Computed values

DFT-r2SCAN predicts that SrPb3 (Pm-3m) has a density of electronic states g(E) within roughly 0.4 eV on either side of the Fermi level of 0.429 states/eV per atom.

DFT-r2SCAN predicts that a neutral Pt vacancy (site 1 of 5) in Sc3TaPt12 (P4/mmm) (32-atom cell) has a density of electronic states g(E) within roughly 0.4 eV on either side of the Fermi level of 0.433 states/eV per atom.

DFT-HSE06 gives chlorine incorporated on the selenium sublattice (Cl_{Se}) in In2TeSe (R-3m) (1 in every 7 substituted) a density of electronic states g(E) within roughly 0.4 eV on either side of the Fermi level of 0.405 states/eV per atom.

OFR2 predicts that indium incorporated on the silver sublattice (In_{Ag}) in AgCuAu2Sn2 (C2/m) (1 in every 6 substituted) has a density of electronic states g(E) within roughly 0.4 eV on either side of the Fermi level of 0.319 states/eV per atom.